bismuth dioxide (100) (C2/c)/CZTS(001) (I-4) stack, coincidence cell 3 by r2SCAN+rVV10 -> ideal work of separation 1.24 J/m², d_min (film–substrate) 1.96 Å, interface dipole potential step ΔV -0.0637 eV
antimony trisulfide (100) (Pnma)/Sr3As4(110) (Fdd2) stack by r2SCAN+rVV10 -> ideal work of separation 0.723 J/m², d_min (film–substrate) 2.68 Å, interface dipole potential step ΔV 0.941 eV
tungsten carbide (10-10) (P-6m2)/CZTSe(100) (I-4) stack by r2SCAN+rVV10 (remark: this method failed a lab check: work of separation) -> ideal work of separation 1.45 J/m²
titanium nitride (001)/fluorite-type thorium dioxide (111) by r2SCAN+rVV10 (remark: this method failed a lab check: a work of adhesion's change between two substrates) -> ideal work of separation 0.780 J/m², work of adhesion W_ad (at most 2γ_metal) 0.782 J/m², contact angle θ 124 °
Fm-3m Au(111) on R-3c NaNO3(10-14), fit 2 by r2SCAN+rVV10 (remark: this method failed a lab check: work of separation) -> ideal work of separation 0.364 J/m²
zirconium dodecaboride (111) (Fm-3m)/niobium diarsenide (10-1) (C2/m) stack by r2SCAN+rVV10 -> ideal work of separation 2.18 J/m², d_min (film–substrate) 2.07 Å, work function of ZrB12 minus that of NbAs2 0.305 eV
Ba3P4(110) (Fdd2)/AlInAs2(100) (P-4m2) [zincblende (110)] stack by r2SCAN+rVV10 -> ideal work of separation 0.708 J/m², d_min (film–substrate) 2.36 Å, interface dipole potential step ΔV -1.56 eV
lanthanum aluminate (10-14) (R-3c)/sodium chloride (110) (Fm-3m) stack, coincidence cell 2 by r2SCAN+rVV10 -> ideal work of separation 1.03 J/m², d_min (film–substrate) 2.30 Å, interface dipole potential step ΔV -0.0509 eV
Pt2B(0001) (P63/mmc)/ruthenium(0001) (P63/mmc) stack, coincidence cell 2 by r2SCAN+rVV10 -> ideal work of separation 4.03 J/m², d_min (film–substrate) 2.55 Å, work function of Pt2B minus that of Ru 0.428 eV
Ni5Ge3(100) (C2)/TmMg(110) (Pm-3m) stack by r2SCAN+rVV10 -> ideal work of separation 3.61 J/m², d_min (film–substrate) 2.48 Å, work function of Ni5Ge3 minus that of TmMg 1.00 eV
selenium dioxide (100) (P42/mbc)/molybdenum diselenide (0001) (P63/mmc) stack by r2SCAN+rVV10 -> ideal work of separation 0.182 J/m², d_min (film–substrate) 2.91 Å, interface dipole potential step ΔV -0.0791 eV
YPt2(100) (Fd-3m)/AlInN2(010) (Pmc21) [wurtzite (10-10)] stack by r2SCAN+rVV10 (remark: this method failed a lab check: work of separation) -> ideal work of separation 3.14 J/m²